DFT results

| formula | symmetry | functional | result |
|---|---|---|---|
| K₂LiCoH₆ | Fm3̄m | r²SCAN | D_calc 2.24 g cm⁻³; cohesive energy (E_coh) 2.50 eV/atom |
| Mn₂SbN₃ | Cmc2₁ | r²SCAN | D_calc 5.57 g cm⁻³; energy above the convex hull of competing phases 291 meV atom⁻¹; cohesive energy (E_coh) 4.00 eV/atom |